{"compound": "clean InAs(110)", "system": "surface In atom (bonded to 3 As, and to Cl of the adsorbate; 0.3 Å below the adsorbate-free surface's top heavy atom) beside the adsorbed product of the step MoO2Cl2 → MoO2Cl* + Cl*, coverage 0.64 per nm²", "method": "PBEsol ΔSCF on r²SCAN+rVV10 geometries", "remark": "its lab check passed, but had no case like this; its calibration, in a metal, may not carry over; the product may have lower forms", "BE(In 3d5/2) relative to E_vac of the surface prior to adsorption (single-line experimental calibration) [eV]": 449.08}
{"compound": "bare (111) slab of bixbyite-phase In2O3", "system": "surface In atom (bonded to 5 O, and to O of the adsorbate; 0.9 Å below the adsorbate-free surface's top heavy atom) beside intact adsorbed iPrOH, coverage 0.56 per nm²", "method": "PBEsol ΔSCF on r²SCAN+rVV10 geometries", "remark": "its calibration, in a metal, may not carry over", "BE(In 3d5/2) relative to E_vac of the surface prior to adsorption (single-line experimental calibration) [eV]": 449.25}